Simulation summary

r²SCAN run on Ca10(AsO4)6S in P-3 finished: As 4s electron count per atom (filled states) = 0.5, DOS-weighted average of E − E_VBM over occupied As 4s states = -8.80 eV, As 4p electron count per atom (filled states) = 1.2, DOS-weighted average of E − E_VBM over occupied As 4p states = -5.38 eV, O 2p electron count per atom (filled states) = 5.1, DOS-weighted average of E − E_VBM over occupied O 2p states = -3.07 eV
HSE06 run on hexagonal SrNiO₃ in #194 finished: theoretical bandgap = 3.03 eV
r²SCAN run on Li₂HfN₂ in #164 finished: electron mass m* in the basal (ab) plane = 0.52 m₀, electron effective mass along [001] = 4.2 m₀
r2SCAN with spin–orbit coupling run on AlNbO4 in Pbcn finished: spin-splitting energy ΔE (VB) = 0.00 meV, α (VB spin splitting) = 0.00 eV Å, CB spin splitting = 0.00 meV, conduction band spin splitting parameter αc = 0.00 eV Å